Calculated properties

Task: estimate the SevenNet-l3i5 (machine-learned potential) result for LiSr3TaO6 (R-3c, no. 167).
Answer: bulk modulus 92 GPa

Q: What does GLLB-SC give for ordered Sn0.1Si0.4Ge0.5 (I-4, no. 82) (ε_[001] = +1%, uniaxial)?
A: The theoretical smallest direct gap is 1.488 eV.

Task: estimate the DFT-PBEsol result for RhCuAl4 (Cmmm, no. 65).
Answer: volume 16.2 Å³/atom

Task: estimate the DFT (LDA) result for NaSbSTe (Pmm2, no. 25).
Answer: theoretical band gap 0.00 eV